DFT results

| formula | space group | system | method | remark | calculated energy band gap [eV] |
|---|---|---|---|---|---|
| (010) Ge5 S1 Se2 Te2 surface | Cm, monoclinic | 6.0 Å slab | HSE06 hybrid DFT | doubtful: the cell's symmetry or starting geometry may have kept it from a lower structure | 0.70 |